crystal & space group & system & theory & computed energy gap [eV] \\
\hline
Ni6Pd2Ge7Si & Pm, monoclinic & (001) biaxial strain, ε∥ = +1%, ε⊥ = 0 & rSCAN & 0.00 \\